Simulation summary

compound  symmetry  case  theory  remark  result
gaseous Sb(OH)  -  name: hydroxoantimony  ωB97X-D3(BJ)  -  r(Sb-O) 1.965 Å
SnF4 surface with (001) orientation  -  reaction Sn(CH3)3* + F* + Al(CH3)3(g) → Sn(CH3)4* + AlF(CH3)2(g) at a top Sn atom (originally bonded to 6 F), 1.65 nm² surface cell  HSE06-D3(BJ)//r2SCAN+rVV10  not checked against measurements; a state is an ion pair, not a neutral adsorbed molecule; a state may be metastable  reaction energy of the ligand uptake step -0.87 eV
Al  Fm-3m  cleavage through a sheet of As on Al sites in the (111) plane, 3.63 As per nm² or 1 per 4 primitive cells of the plane, neutral cell, cut between atomic planes 2.30 Å apart  r2SCAN+rVV10 on r2SCAN geometries  the same calculation in r2SCAN missed its lab check  change in relaxed work of separation per As atom (bulk-to-surface segregation energy, negative if embrittling) -0.82 eV; relative change in relaxed work of separation with respect to the pure crystal -21.8 %
a single Al adatom on Au(111)  -  -  transition-state theory on RPBE with r2SCAN+rVV10's prefactor  the same calculation in r2SCAN+rVV10 missed its lab check on barriers; the prefactor is assumed, and may be tenfold off; only a scale, as the barrier is under 3 kT  surface exchange rate per path for the adatom at 25 °C 5.4e+11 s⁻¹; surface exchange rate per path for the adatom at 100 °C 8e+11 s⁻¹; surface exchange rate per path for the adatom at 250 °C 1.3e+12 s⁻¹; surface exchange rate per path for the adatom at 400 °C 1.6e+12 s⁻¹
gas-phase dissociative ionization e⁻ + InF3(py) → InF2(py)⁺ + F + 2 e⁻  -  py: pyridine  B2GP-PLYP-D3(BJ)//ωB97X-D3(BJ)  not checked against measurements  thermodynamic threshold energy at 0 K 11.66 eV
amorphous HfO2 between Ru(0001) electrodes  -  O atom (bonded to 2 Hf at 2.00 to 2.03 Å and 1 Ru at 2.32 Å; 2.4 Å into the amorphous HfO2 from the electrode's outer plane) in a stack  r2SCAN ΔSCF  atoms' shifts narrowly missed their lab check; one small model of the interface; the stack has a lower, rebuilt form; the shift's zero is unsure by a few tenths of an eV  EB − ⟨EB⟩ for O 1s (average taken in amorphous HfO2, 3–5.5 Å from the metal) -0.18 eV
hydrolysis of the Si–Ge bond in the SiGe cluster model SiH(GeH3)2-GeH3 by H2O in aqueous solution  -  model with 3 extra explicit waters, reacting associatively in pure water  LC-ωPBE-D3(BJ)/SMD//B3LYP-D4  this method missed its lab check; in ωB97M-V/SMD it lies below a neighboring minimum, so is no barrier from that side  relative Gibbs free energy of TS1 (Si-O bond forming and 2 H transfers, 25 °C, separated reactants set to zero) 124.1 kJ mol⁻¹; Gibbs free energy of TS2 (Si–Ge bond cleavage) relative to the separated reactants at 25 °C 133.0 kJ mol⁻¹
adsorbate-free Ru(0001)  -  surface Ru atom (bonded to H and 9 Ru, and to As of the adsorbate; 0.1 Å above the adsorbate-free surface's top heavy atom; one of 3 alike) beside reacted AsH3 (split into As (on Ru) and 3 × H (on Ru)), areal coverage of 0.99 per square nanometer  PBEsol ΔSCF on r2SCAN+rVV10 geometries  its lab check passed, but had no case like this; other products may be lower  Ru 3d5/2 binding energy (referenced to the Fermi level, calibrated to one measured line) 279.71 eV; Ru 3d5/2 binding energy shift relative to the substrate peak -0.28 eV
hydrogenated amorphous silicon, with 10% H (modelled as H12Si108)  -  reaction Si-H + HF → Si-F + H2 of one molecule with one Si-H bond, at one 1.49 Å bond picked for a low transition state, with the attacked Si bonded to H at 1.49, H at 1.49, Si at 2.30 and Si at 2.30 Å, and the leaving H to Si at 1.49 Å, the 1st of 2 such  PBE0-D3(BJ) on r2SCAN+rVV10 geometries  barely checked against measurements; a learned potential made the glass; other bonds change too; some cells of the glass have a lower form; probably about 0.2 eV too low, to judge by coupled cluster on molecules; the highest of 2 saddles  E(TS) − E(free molecule) − E(empty glass) 1.06 eV
amorphous Al2O3 with 7.2 OH groups/nm²  -  reacted atomic S (turned into HOS (with OH from the slab, on Al)), areal coverage of 0.90 per square nanometer  r2SCAN on r2SCAN+rVV10 geometries  one small patch, and a learned potential made the glass; the surface is metastable, as it has a lower form; other products may be lower  adsorption-induced vacuum level shift ΔE_vac (relative to the surface without adsorbate) 0.16 eV
MgSiO3 (amorphous)  -  reaction Si-O + H2O → Si-OH + H-O of one molecule with one Si-O bond, one reaction site chosen for a low transition state: 1.55 Å bond, attacked Si 4-fold coordinated by O, leaving O linked to 1 Si and 1 Mg at 151° from the bond  rev-vdW-DF2 on r2SCAN+rVV10 geometries  barely checked against measurements; a learned potential made the glass; other bonds change too; probably about 0.2 eV too low, to judge by coupled cluster on molecules; the search is unsure in glasses with a metal; includes the molecule's move from another atom, where it may react more easily; the attacked bond doesn't fully break  activation energy relative to the molecule's lowest-energy state next to the bond 0.50 eV
reaction Ti(N(CH3)2)2Cl2* + SiI3* → Ti(N(CH3)2)2Cl* + SiClI3* on Si-terminated C54-TiSi2(111)  -  -  rev-vdW-DF2  a lower path, on which other bonds change too, may exist; further bonds break past the saddle  r(Ti···Cl) of the scissile bond in the transition structure 3.49 Å; forming Cl-Si bond distance at the TS 2.65 Å; magnitude of the imaginary frequency at the transition state in the rigid-slab approximation 7 cm-1; net Bader charge of the adsorbate at the transition state -1.38 e; zero-point energy contribution to the forward activation barrier -0.05 eV